First-principles data

formula & space group & method & atomic volume [Å^3/atom] \\
\hline
AgP3 & Pm-3m & PET-OMat-S (machine-learned potential) & 16.3 \\
TiHfGe2Si2 & F222 & DFT (PBE) & 16.2 \\
NiPtHf2Si2 & P2_1/m & SevenNet-l3i5 (machine-learned potential) & 15.5 \\
InCuBr4 & P2/m & r2SCAN+D4 & 26.9 \\
AlGaIn2O6 & Cm & vdW-DF-cx & 11.8 \\
Hg6SeTe5 & P3m1 & MACE-MPA-0 (machine-learned potential) & 36.1 \\
OsTiSb & P31m & DFT (r2SCAN) & 18.2 \\
V3Mn3B4 & Amm2 & DFT (PBE) & 9.2 \\